compound & symmetry & system & method & remark & result \\
\hline
CaIrSn & P4/nmm & (100) face, film thickness 11.0 Å & r2SCAN meta-GGA & - & surface formation energy 0.9 J/m² \\
Ag$_{2}$HgGeS$_{2}$Se$_{2}$ & Fmm2 & (110) face, film thickness 11.5 Å & GGA-PBEsol & - & ionisation energy 5.9 eV \\
LiBaSr$_{3}$Bi$_{3}$O$_{12}$ & R$\bar{3}$m & - & r2SCAN meta-GGA & - & conduction-band effective mass 0.33 m₀ \\
ordered Ga$_{0.5}$Al$_{0.5}$Cl$_{2}$ & P2$_{1}$/c & oxygen substitutional on chlorine (site 2 of 4), substituted fraction x = 1/16 & HSE06 hybrid DFT & doubtful: the result may have an error that comes from the set-up or the analysis & maximum site-projected spin moment 0.210 μB \\